{"compound": "MnVSe4", "space_group": "C2/m, monoclinic", "method": "r2SCAN+rVV10", "Mn magnetic moment [μB]": 3.30, "V magnetic moment [μB]": 1.41}
{"compound": "Li3BS3", "space_group": "Pnma, orthorhombic", "method": "r2SCAN+SOC", "valence-band spin splitting [meV]": 0.00, "valence-band linear Rashba/Dresselhaus spin-splitting coefficient [eV Å]": 0.00, "spin-orbit-induced spin splitting in the conduction band [meV]": 0.00, "coefficient α of the linear-in-k spin splitting in the conduction band [eV Å]": 0.00}
{"compound": "Ag2AuSiS4", "space_group": "I-42m, tetragonal", "method": "r2SCAN", "DOS at the Fermi level (SOC included) [per eV per atom]": 0.76}
{"compound": "La2Mg4NiPd", "space_group": "Amm2", "method": "r2SCAN", "stiffness coefficient c11 [GPa]": 74.0, "stiffness coefficient c12 [GPa]": 54.0, "stiffness coefficient c13 [GPa]": 29.7, "stiffness coefficient c22 [GPa]": 67.2, "stiffness coefficient c23 [GPa]": 44.2, "stiffness coefficient c33 [GPa]": 98.2}
{"compound": "FeV2O6", "space_group": "P1, triclinic", "method": "r2SCAN+U", "energy above hull (E_hull) [meV per atom]": 106, "theoretical density [g/cc]": 3.12}
{"compound": "Zr3CoNiAuAl3", "space_group": "P-6", "method": "r2SCAN", "Zr 4d orbital occupancy per atom": 3.1, "mean energy of the filled zirconium 4d states measured from the Fermi level [eV]": -2.42, "Co 3d orbital occupancy per atom": 7.9, "mean energy of the filled cobalt 3d states measured from the Fermi level [eV]": -2.14, "Ni 3d orbital occupancy per atom": 8.9, "mean energy of the filled nickel 3d states measured from the Fermi level [eV]": -2.44}
{"compound": "CoCrF6", "space_group": "P-1, triclinic", "method": "HSE06", "size of the largest magnetic moment inside any cobalt atomic sphere [μB]": 3.23, "size of the largest magnetic moment inside any chromium atomic sphere [μB]": 2.38}
{"compound": "C4H10N3O5P", "space_group": "P-1, triclinic", "method": "r2SCAN+rVV10", "enthalpy of formation [eV/atom]": -0.8}
{"compound": "CsTl2MnBr5", "space_group": "I4/mcm, tetragonal", "method": "r2SCAN+U+rVV10", "normalized first moment of the occupied Mn 3d projected density of states about the VBM [eV]": -3.24, "Br 4p orbital occupancy per atom": 5.5, "normalized first moment of the occupied Br 4p projected density of states about the VBM [eV]": -1.65}
{"compound": "Ca2Ni3RhAs4", "space_group": "P-4m2", "method": "r2SCAN", "Bader volume averaged over Ca sites [Å^3]": 13.0, "Bader volume averaged over Ni sites [Å^3]": 13.7, "Bader volume averaged over Rh sites [Å^3]": 19.0, "Bader volume averaged over As sites [Å^3]": 19.9}
{"compound": "Zn3TeSe2", "space_group": "Cc, monoclinic", "method": "r2SCAN+rVV10", "energy separation ΔE to the next valence band [eV]": 0.01}
{"compound": "BiCuF5", "space_group": "C2/c, monoclinic", "method": "HSE06", "computed smallest direct band-gap energy Eg,dir [eV]": 4.54, "computed Eg^SOC [eV]": 4.45}
{"compound": "LiTl2TbCl6", "space_group": "P21/c, monoclinic", "method": "r2SCAN+rVV10", "enthalpy of formation [eV/atom]": -2.0}
{"compound": "Y2Ni4Ge3Si", "space_group": "P-4m2, tetragonal", "method": "r2SCAN", "Ge 4p orbital occupancy per atom": 3.1, "mean energy of the filled germanium 4p states measured from the Fermi level [eV]": -3.55, "Si 3p orbital occupancy per atom": 2.9, "mean energy of the filled silicon 3p states measured from the Fermi level [eV]": -3.90}
{"compound": "Rb2PdF4", "space_group": "P4/mmm", "method": "r2SCAN+SOC", "valence-band spin splitting [meV]": 0.00, "valence-band linear Rashba/Dresselhaus spin-splitting coefficient [eV Å]": 0.00, "spin-orbit-induced spin splitting in the conduction band [meV]": 0.00, "coefficient α of the linear-in-k spin splitting in the conduction band [eV Å]": 0.00}
{"compound": "Fr2NaTlI6", "space_group": "Fm-3m, cubic", "method": "r2SCAN+rVV10", "Tl 6s orbital occupancy per atom": 1.3, "normalized first moment of the occupied Tl 6s projected density of states about the VBM [eV]": -6.01, "Tl 6p orbital occupancy per atom": 1.6, "I 5p orbital occupancy per atom": 5.5, "normalized first moment of the occupied I 5p projected density of states about the VBM [eV]": -1.09}
{"compound": "ZrCu4Ga", "space_group": "F-43m, cubic", "method": "r2SCAN", "Ga 4p orbital occupancy per atom": 2.8, "mean energy of the filled gallium 4p states measured from the Fermi level [eV]": -3.75}
{"compound": "KCu2Br2Cl", "space_group": "Cmcm, orthorhombic", "method": "r2SCAN+rVV10", "Cu–Br nearest-neighbor distance [Å]": 2.40, "Cu–Cl nearest-neighbor distance [Å]": 2.45, "K–Br nearest-neighbor distance [Å]": 3.36}
{"compound": "Sr8Bi2Sb3", "space_group": "Cmmm, orthorhombic", "method": "r2SCAN+rVV10", "magnetization [T]": 0.012, "spin polarization of the density of states at the Fermi level [%]": 23}
{"compound": "KCd2Zn2As2P", "space_group": "R-3m, rhombohedral", "method": "r2SCAN", "Bader volume averaged over K sites [Å^3]": 21.5, "Bader volume averaged over Cd sites [Å^3]": 21.0, "Bader volume averaged over Zn sites [Å^3]": 17.9, "Bader volume averaged over As sites [Å^3]": 32.2, "Bader volume averaged over P sites [Å^3]": 26.2}
{"compound": "La2Mg4IrAg", "space_group": "Amm2, orthorhombic", "method": "r2SCAN", "Ag 4d orbital occupancy per atom": 9.8, "mean energy of the filled silver 4d states measured from the Fermi level [eV]": -5.60}
{"compound": "Cs2KPbF8", "space_group": "P2/m, monoclinic", "method": "r2SCAN shifted to the HSE06 gap", "direct absorption onset at α = 1 μm⁻¹ [eV]": 4.15, "computed onset–gap separation (E_onset − E_gap) [eV]": 0.05, "direct absorption onset at α = 10 μm⁻¹ [eV]": 4.99, "direct absorption coefficient at 589 nm [per μm]": 0.00, "theoretical maximum power conversion efficiency of a 0.5 μm thick solar cell from direct absorption [%]": 0.0}
{"compound": "Zr3ZnC", "space_group": "Cmcm, orthorhombic", "method": "r2SCAN", "Zr-4d N(EF) per eV per Zr atom": 0.86, "Zn-3d N(EF) per eV per Zn atom": 0.023, "C-2p N(EF) per eV per C atom": 0.070}
{"compound": "MnSeO3", "space_group": "P21/c, monoclinic", "method": "r2SCAN+U", "Bader volume averaged over Mn sites [Å^3]": 11.0, "Bader volume averaged over Se sites [Å^3]": 17.3, "Bader volume averaged over O sites [Å^3]": 15.5}